First-principles data

| Crystal | Space group | Case | Method | Resistivity–mean free path product, constant-λ approximation [×10⁻¹⁶ Ω m²] |
|---|---|---|---|---|
| Rh2P | No. 225 | r2SCAN-relaxed structure | PBEsol | 9.60 |